With r²SCAN+SOC, we obtain for orthorhombic Hf2ZnGa in Amm2 a density of states within about 0.2 eV of the Fermi level of 0.635 states/eV per atom and a mean Fermi velocity of 4.724 10⁵ m/s.